First-principles data

Compound  Case  Theory  Remark  Length of the breaking C-O bond in the transition state [Å]  TS imaginary mode frequency with a frozen slab (absolute value) [cm-1]  Q_ads^TS (Bader, net) [e]  Zero-point energy correction to the forward activation energy [eV]
the reaction CO* → C* + O* on Si-terminated HfSi(210) (axes b < c < a)  -  rev-vdW-DF2  the surface itself rearranges  1.73  422  -2.66  -0.05
reaction CH3OH* → CH3* + OH* on Ru(10-15) precovered with 2.4 Me-amd per nm²  1.69 nm² cell, Me-amd: N,N'-dimethylacetamidinate  rev-vdW-DF2  -  2.12  423  -0.38  -0.16